We ran r²SCAN+D3(BJ) on Sr2Ca4Te5Se [C2/m] (remark: doubtful: it includes the strain energy of another functional's geometry) and found that its mixing energy relative to SrCa2Te3 and SrCa2Se3 in the Immm structure is 10.40 meV per atom.